DFT-PBEsol run on Cu2AsBr [P3m1], -1.5% [11-20] uniaxial strain finished: mean atomic volume = 19.8 Å^3/atom
DFT-PBEsol run on HfWCoSi2 [I-4m2], +3% biaxial strain in the (001) plane, other dimensions held (remark: doubtful) finished: strain energy = 30.76 meV/atom
DFT-PBEsol run on Mg2Zn3O5 [I-4m2], -0.75% [001] uniaxial strain finished: strain energy = 0.121 meV/atom, uniaxial stress (tension positive) = -0.393 GPa
rigid-ion Morse (force field) run on Ba2SrTi3O9 [Amm2], -0.75% [100] uniaxial strain (remark: doubtful) finished: strain energy = 0.321 meV/atom, uniaxial stress (tension positive) = -1.106 GPa